When BaSrNiF6 in P3m1 is calculated with SCAN+rVV10 (remark: doubtful: the cell and its end members may not have kept one structure), the ΔE_mix vs. P-3m1 Ba2NiF6 and P-3m1 Sr2NiF6 is 14.65 meV atom⁻¹.